Simulation summary

B3LYP-D4/C-PCM with no outer waters run on aqueous species WF(OH)5²⁻, octahedral, triplet finished: internuclear distance between the most positively charged H and the O bonded to it = 0.970 Å, ZPE = 169.4 kJ mol⁻¹, W coordination number = 6
ωB97X-D3(BJ) run on oxidative addition RhCl(PF3)(g) + GeH4(g) → RhH(GeH3)Cl(PF3)(g) finished: first reactant's Hirshfeld charge on rhodium = 0.35 e, bond distance d(Ge–H) (reactant 2, reacting bond) = 1.53 Å, second-reactant Mayer bond order for the Ge–H bond that undergoes reaction = 0.96, Hirshfeld atomic charge q(Ge) in the second reactant = 0.24 e
r²SCAN run on Cu in Fm-3m, (111) cleavage through a layer of substitutional Mn on Cu sites, 9.04 Mn per nm² or 1 per 2 primitive cells of the plane, neutral cell, cut between atomic planes 2.06 Å apart (remark: this method missed its lab check) finished: change in relaxed work of separation per Mn atom (bulk-to-surface segregation energy, negative if embrittling) = -0.05 eV, relative change in relaxed cleavage energy compared with the pristine crystal = -2.4 %
rev-vdW-DF2//r²SCAN+rVV10 run on low-cristobalite SiO2(101) carrying 4.9 single (Q³) SiOH groups per 100 Å², reaction Mg-O-H* + SiH3(NiPr2) → Mg-O-SiH3* + HNiPr2 (next cycle's ligand exchange; following O-H* + MgCp2 → O-Mg(C5H5)* + CpH and then O-Mg(C5H5)* + H2O → O-Mg(OH)* + CpH; the grafted Mg is bonded to two O and one OH of the surface), 1.63 nm² cell (remark: not checked against measurements; the by-product is still bonded; the reference surface relaxed to a lower form; the starting fragment isn't quite the equation's; the surface rearranged as it relaxed) finished: ΔE_rxn from separated reactants to products still adsorbed on the surface = -0.66 eV, ΔE_des (gaseous product) = 0.08 eV
PBEsol ΔSCF on r²SCAN geometries run on c-Si, In_Si-Bi_Si pair, charge 0, atom: In with 3 Si at 2.49 Å and 1 Bi at 2.79 Å, part of the defect (remark: such values missed their lab check, which had only other elements; one k-point can split like atoms by about 0.3 eV) finished: ΔEB(In 3d) relative to In_Si (q = -1) = 0.58 eV
r²SCAN run on BaTiO3 (barium titanium oxide) in P4mm, tetragonal perovskite structure, in shear on (011) along [100], other stresses relaxed (remark: this method missed its lab check; in r2SCAN the structure is unstable, or nearly so, even before it's strained; earlier instabilities weren't tested) finished: theoretical shear strength at the first true-stress peak = 12.8 GPa
r²SCAN+rVV10 run on clean GaAs(110), band of the rock of CH3 bonded to Si (the highest in wavenumber of 3 such; 3 modes per cell) at the reacting site after the step SiMe3(NMe2) → SiMe3* + NMe2*, 1.4 nm² cell (remark: not checked against measurements; the product may have lower forms) finished: surface-normal component of the infrared intensity per cell = 51 km/mol
PBEsol on HSE06 geometries run on rock-salt MgO, Fe_Mg, charge +2, spin 2, about D4h symmetry, nucleus: Mg with 6 O at 2.06 to 2.16 Å, 4.25 Å from the atom with the most spin, mean of 2 alike finished: ²⁵Mg nuclear quadrupole coupling constant = 1.79 MHz, Voronoi spin population of the atom = 0.007 electrons
ωB97X-D3(BJ) run on saddle point for the gas-phase W(CH3O)Br4 + CH3OH → W(CH3O)2Br3 + HBr protonolysis reaction, doublet path finished: length of the forming H–Br bond = 1.54 Å, forming-bond H-Br Mayer BO = 0.73
harmonic transition-state theory on optB88-vdW//rev-vdW-DF2 run on reaction Mo((CH3)3CN)2(N(CH3)2)2* → Mo((CH3)3CN)2(N(CH3)2)* + N(CH3)2* on Mo(110) precovered with 9.1 CO per nm², 1.75 nm² cell (remark: the same calculation in rev-vdW-DF2 missed its lab check on clean surfaces' barriers; any barrier to entering the layer is left out; may be too fast, as any rise to the separated fragments isn't counted) finished: base-10 logarithm of the reaction probability per incident gas molecule at 300 °C, if not blocked by the layer = 0.0
r²SCAN on HSE06 geometries run on monoclinic ZrO2, Co_Zr, charge +2, spin 5/2, about C1 symmetry, nucleus: O with 1 Co at 1.92 Å and 3 Zr at 2.21 to 2.40 Å, 1.92 Å from the atom with the most spin (remark: a lower, rearranged state exists; the ground state is unsure; in a test radical the isotropic part was over 25% off the all-electron value) finished: isotropic hyperfine interaction with the oxygen-17 nucleus = -5.00 MHz, anisotropic part b of the ¹⁷O hyperfine interaction (A∥ = a_iso + 2b) = 1.51 MHz
r²SCAN on r²SCAN+rVV10 geometries run on adsorbate-free Ta(110), surface Ta atom (bonded to H and 10 Ta; level with the adsorbate-free surface's top heavy atom; one of 2 alike) beside the adsorbed product of the step NH2* → NH* + H* (earlier: NH2 is adsorbed alone), coverage 0.81 per nm² (remark: the product may have lower forms) finished: Ta Bader charge (ground state) = 0.09 e, Bader charge on core-ionised Ta, counting the hole's positive charge = -0.61 e, highest minus lowest initial-state Ta 4f7/2 core-level shift (CLS) among like atoms = 0.10 eV
HSE06+D3(BJ)//r²SCAN+rVV10 run on Zn_4 cluster on a 1T-PtSe2 monolayer, unreacted with the surface (remark: the same calculation in r2SCAN+rVV10 missed its lab check; the program warned about an electronic state; the flat form isn't level) finished: energy of the heaped or upright form relative to the flat-lying form = 0.13 eV
HSE06 run on hexagonal BN, v_N-Be_B pair, at the measured lattice, charge +1, spin 1/2, about Cs symmetry, nucleus: Be with 3 N at 1.56 to 1.92 Å, part of the defect, 3.0 Å from the atom with the most spin (remark: this charge is never the stable one) finished: ⁹Be hyperfine tensor principal value of least absolute size = -0.79 MHz, ⁹Be hyperfine eigenvalue with the intermediate magnitude = 1.66 MHz, principal hyperfine value of Be-9, largest in magnitude = 1.70 MHz
unimolecular rate theory on CCSD(T)//PBE0-D3(BJ) run on gaseous BH2N(C(CH3)(NCH3))(CH3), 10 Pa in 100 Pa of N2 (remark: the same calculation in ωB97M-V missed its lab check on main-group rates; faster routes may be missing) finished: log10 of an upper bound on the summed rates of all one-step unimolecular decomposition channels in s⁻¹ at 100 °C = -17.0, log10 of an upper bound on the summed rates of all one-step unimolecular decomposition channels in s⁻¹ at 200 °C = -9.5, log10 of an upper bound on the summed rates of all one-step unimolecular decomposition channels in s⁻¹ at 300 °C = -4.6, log10 of an upper bound on the summed rates of all one-step unimolecular decomposition channels in s⁻¹ at 400 °C = -1.1
PBEsol on rescaled r²SCAN geometries run on Cu3Al intermetallic in Pmmn, freestanding nanowire (growth direction [100], diameter 0.76 nm), with the a axis shorter than b, 16 atoms per repeat, as Al4Cu12, 300 K, current along the wire (remark: not checked against measurements) finished: ballistic conductance at E − EF = -0.2 eV = 8.22 G₀, ballistic conductance at E − EF = -0.1 eV = 6.09 G₀, ballistic conductance at E − EF = +0.1 eV = 6.42 G₀, ballistic conductance at E − EF = +0.2 eV = 6.03 G₀